Calculated properties

r2SCAN+rVV10 run on clean Si(001)-2×1, band of the bend of SiH bonded to three Si (2 modes per cell) at the reacting site after the step SnH4(g) → SnH3* + H* (at neighbouring atoms of two dimers in one row (bare Si and bare Ge)), 2.4 nm² cell (remark: the product may have lower forms) finished: harmonic vibrational frequency of the band's lowest mode = 593 cm^-1, highest harmonic frequency in the band = 608 cm^-1
r2SCAN+rVV10 run on hydroxylated (-111) surface of monoclinic HfO₂ with 2.3 terminal OH/nm² and 2.3 bridging OH/nm², band of the symmetric C-H stretch of CH3 bonded to C (2 modes per cell) at the reacting site after the step O-H* + GaEt3 → O-GaEt2* + C2H6, 1.3 nm² cell (remark: such values missed their lab check in r2SCAN+rVV10; the product may have lower forms) finished: harmonic vibrational frequency of the band's lowest mode = 2961 cm^-1, highest harmonic frequency in the band = 2993 cm^-1, ω_harm for an E-field along the surface normal = 2962 cm^-1, harmonic wavenumber for an electric field parallel to the surface = 2974 cm^-1
r2SCAN+rVV10 run on hydroxylated α-Al2O3(0001), with 15.3 bridging OH per nm², band of the scissor of CH2 bonded to two C (mixed with the bend of CH bonded to two C and Ru; 2 modes per cell) at the reacting site after the step Ru(chd)(CO)3 → Ru(chd)(CO)2* + CO (chd = 1,3-cyclohexadiene), 1.4 nm² cell (remark: such values missed their lab check in r2SCAN+rVV10; the product may have lower forms) finished: harmonic vibrational frequency of the band's lowest mode = 1477 cm^-1, highest harmonic frequency in the band = 1498 cm^-1
r2SCAN+rVV10 run on AlN(10-10) fully covered with Al–NH₂ and N–H groups (one adsorbate per top-layer Al or N), band of the rock of CH3 bonded to N (mixed with the rock of CH3 bonded to C; the lower in wavenumber of 2 such; 4 modes per cell) at the reacting site after the step N-H* + Hf(NEtMe)4 → N-Hf(NEtMe)3* + HNEtMe, 0.9 nm² cell (remark: noisy force constants; the product may have lower forms) finished: harmonic vibrational frequency of the band's lowest mode = 1097 cm^-1, highest harmonic frequency in the band = 1131 cm^-1
r2SCAN+rVV10 run on H-passivated 4H-SiC(0001) with one H per top-layer Si atom, band of the rock of CH3 bonded to N (mixed with the antisymmetric N-C stretch of CH3 bonded to N; the 3rd highest in wavenumber of 3 such; 6 modes per cell) at the reacting site after the step Si-H* + Hf(NMe2)4 → Si-Hf(NMe2)3* + HNMe2, 1.0 nm² cell (remark: the product may have lower forms) finished: harmonic vibrational frequency of the band's lowest mode = 1070 cm^-1, highest harmonic frequency in the band = 1094 cm^-1
r2SCAN+rVV10 run on α-cristobalite SiO₂(101) with a single-silanol density of 4.9 nm⁻², band of the rock of CH3 bonded to Si (mixed with the bend of OH bonded to Si; the highest in wavenumber of 3 such; 4 modes per cell) at the reacting site after the step O-H* + SiMe3(NMe2) → O-SiMe3* + HNMe2, 1.6 nm² cell (remark: such values missed their lab check in r2SCAN+rVV10; the product may have lower forms) finished: harmonic vibrational frequency of the band's lowest mode = 852 cm^-1, highest harmonic frequency in the band = 893 cm^-1, ω_harm for an E-field along the surface normal = 892 cm^-1, harmonic wavenumber for an electric field parallel to the surface = 871 cm^-1
r2SCAN+rVV10 run on β-Si₃N₄(0001) with 6.0 OH/nm² and 6.0 NH/nm², band of the bend of OH bonded to Si (2 modes per cell) at the reacting site before the step O-H* + SiMe3(NMe2) → O-SiMe3* + HNMe2, 1.5 nm² cell (remark: such values missed their lab check in r2SCAN+rVV10) finished: harmonic vibrational frequency of the band's lowest mode = 983 cm^-1, highest harmonic frequency in the band = 998 cm^-1, ω_harm for an E-field along the surface normal = 995 cm^-1, harmonic wavenumber for an electric field parallel to the surface = 989 cm^-1
r2SCAN+rVV10 run on NH-terminated TiN(111), with NH occupying all the next-layer N sites, band of the bend of NH bonded to three Ti (the 3rd highest in wavenumber of 3 such; 11 modes per cell), 0.9 nm² cell (remark: such values missed their lab check in r2SCAN+rVV10; an idealized termination) finished: harmonic vibrational frequency of the band's lowest mode = 470 cm^-1, highest harmonic frequency in the band = 525 cm^-1
r2SCAN+rVV10 run on bare (111)-oriented Ir, band of the rock of CH3 bonded to O (2 modes per cell) at the reacting site before the step OMe* + H* → MeOH (earlier: MeOH dissociates at a bond to H), 1.0 nm² cell (remark: such values missed their lab check in r2SCAN+rVV10) finished: harmonic vibrational frequency of the band's lowest mode = 1104 cm^-1, highest harmonic frequency in the band = 1135 cm^-1
r2SCAN+rVV10 run on GaN(10-10) fully covered with Ga–NH₂ and N–H groups (one adsorbate per top-layer Ga or N), band of the scissor of NH2 bonded to Ga (4 modes per cell) at the reacting site before the step N-H* + HfCl4 → N-HfCl3* + HCl, 1.0 nm² cell finished: harmonic vibrational frequency of the band's lowest mode = 1557 cm^-1, highest harmonic frequency in the band = 1594 cm^-1
r2SCAN+rVV10 run on Ru(0001) with 0.25 ML of O in hcp hollows, (2×2), band of the antisymmetric C-H stretch of CH3 bonded to N (the lower in wavenumber of 2 such; 4 modes per cell) at the reacting site after the step Ti(NMe2)4 → Ti(NMe2)3* + NMe2*, 1.0 nm² cell (remark: such values missed their lab check in r2SCAN+rVV10; the product may have lower forms) finished: harmonic vibrational frequency of the band's lowest mode = 2955 cm^-1, highest harmonic frequency in the band = 2976 cm^-1